a bilayer of PtSSe (Se-Pt-S from the bottom) on H-MoTe2 in AbA CaB stacking, sites lettered from the bottom, anions in capitals, strained to a common lattice by DFT-LDA (remark: not checked against measurements) -> vacuum-aligned VBM (upper-side vacuum) -5.904 eV, conduction band minimum relative to the top vacuum level -5.088 eV